Simulation summary

Q: What does r²SCAN+D3(BJ) give for monoclinic Sb4SeTe5 in Cm (P = 2 GPa)?
A: The longest distance from Sb to its first shell of neighbours is 3.251 Å and the change in volume is -7.525 %.

Task: estimate the PBE+D3(BJ) result for orthorhombic antimony sulfobromide in Pnma ((010) biaxial strain, ε = +1%).
Answer: longest distance from Sb to its first shell of neighbours 2.941 Å and strain normal to the (010) plane -0.403 %

Task: estimate the PBEsol result for orthorhombic Ni2InSb in Pmn2_1 (-4.5% [001] uniaxial strain).
Answer: longest distance from Sb to its first shell of neighbours 2.672 Å and mean transverse strain 1.776 %

Task: estimate the PBEsol result for SnGeSb4Se8 in Cm (-3% biaxial strain in the (010) plane).
Answer: longest distance from Sb to its first shell of neighbours 3.014 Å and strain normal to the (010) plane 0.670 %

Q: What does PBE give for CrSb2 in Fdd2 (-3% biaxial strain in the (010) plane)?
A: The longest distance from Sb to its first shell of neighbours is 2.884 Å and the strain normal to the (010) plane is 1.638 %.

Q: What does PBEsol give for orthorhombic Al3GaSb2As2 in Cmm2 ((001) biaxial strain, ε = +1.2%)?
A: The longest distance from Sb to its first shell of neighbours is 2.641 Å and the strain normal to the (001) plane is -1.189 %.

Q: What does PBE+D3(BJ) give for monoclinic Bi2Sb2S3Te3 in Cm ((010) biaxial strain, ε = -1%)?
A: The longest distance from Sb to its first shell of neighbours is 2.727 Å and the strain normal to the (010) plane is 0.637 %.

Q: What does PBE give for orthorhombic Li2AgSb in Cmcm ((001) biaxial strain, ε = +0.8%)?
A: The longest distance from Sb to its first shell of neighbours is 3.132 Å and the strain normal to the (001) plane is -0.388 %.

Q: What does PBE give for monoclinic KSbSe2 in P2/c ((100) biaxial strain, ε = -3%)?
A: The longest distance from Sb to its first shell of neighbours is 2.920 Å and the strain normal to the (100) plane is 2.304 %.

Task: estimate the PBE+D3(BJ) result for beta-Sb2Te3 in C2/m (at 1.5 GPa).
Answer: longest distance from Sb to its first shell of neighbours 3.234 Å and change in volume -4.028 %

Q: What does PBE give for monoclinic CsH2SbO4 in P2_1 ((001) biaxial strain, ε = -1.5%)?
A: The longest distance from Sb to its first shell of neighbours is 1.942 Å and the strain normal to the (001) plane is 1.585 %.

Q: What does PBE give for a two-dimensional crystal of Sb4S3Se3 (remark: doubtful)?
A: The longest distance from Sb to its first shell of neighbours is 3.225 Å.